First-principles data

* tetragonal ordered LaAs0.5Sb0.5(110) surface (space group P4/mmm), film thickness 18.9 Å: PET-OMat-S (machine-learned potential) surface energy γ 0.5 J m⁻²
* La2Cu3AuAs4 (space group C222), Mn substituting for Cu (4-fold site), 1 in 9: r²SCAN+rVV10 average DOS within approximately ±0.4 eV of the Fermi level 0.278 states/eV per atom, DOS spin polarization near EF -21.59 %, total spin moment ms of the cell 4.427 Bohr magnetons, largest on-site spin moment 4.087 Bohr magnetons
* V2CdBr6, Ti-for-vanadium substitution (Ti_V) in a sheet, 1 of 10 replaced: GGA-PBEsol ionization energy 4.0 eV
* Rh2NiAl (space group P4/mmm), neutral Ni-on-Al antisite, 32-atom cell: r²SCAN+rVV10 average DOS within approximately ±0.4 eV of the Fermi level 0.781 states/eV per atom, DOS spin polarization near EF -26.58 %, total spin moment ms of the cell 15.95 Bohr magnetons, largest on-site spin moment 1.053 Bohr magnetons
* monoclinic WSeTe (space group C2/m): HSE06+D3(BJ) (remark: doubtful: it includes the strain energy of another functional's geometry) formation energy from the elements -0.3 eV per atom
* MgCdHgS3 (space group Imm2): PET-OMat-S (machine-learned potential) (remark: without LO-TO splitting) highest Γ-point phonon frequency 331 cm^-1
* orthorhombic Ga2SiO5 (space group Cmcm), Ni-for-Ga substitution (Ni_Ga), Ni doping level: 25%: HISS (remark: doubtful) calculated maximum gap around the Fermi energy 2.441 eV
* Mn5Si3-type Zr5Si3 (space group P63/mcm): OFR2 average DOS within approximately ±0.4 eV of the Fermi level 0.523 states/eV per atom
* cubic Laves phase GdNi2, neutral O interstitial (O_i), calculated in a cell of 24 atoms: GGA-PBEsol average DOS within approximately ±0.4 eV of the Fermi level 0.652 states/eV per atom, DOS spin polarization near EF -1.24 %, largest on-site spin moment 6.969 Bohr magnetons
* tetragonal Sr4CaCdAl14 (space group I-42m): OFR2 (remark: doubtful: it includes the strain energy of another functional's geometry) formation energy from the elements -0.2 eV per atom
* orthorhombic Ru3NiAl6(010) surface (space group Amm2), film thickness 4.3 Å: GGA-PBEsol surface energy γ 2.1 J m⁻²
* monoclinic Cd3ZnS3Se (space group Cm): r²SCAN+D3(BJ) hole conductivity effective mass (directional harmonic mean) 0.405 m_0